DFT results

Task: estimate the r2SCAN meta-GGA result for the Ga_As defect near the Al₂O₃/In₀.₅Ga₀.₅As(001) interface with cation termination (8.0 Å deep in In₀.₅Ga₀.₅As, measured from interface 1 (upper cation-terminated (001) face of In₀.₅Ga₀.₅As against Al₂O₃), 2 Ga + 2 In neighbours) (remark: one site in one model; shallow levels aren't counted).
Answer: stable charge state across the In₀.₅Ga₀.₅As band gap 0.00 e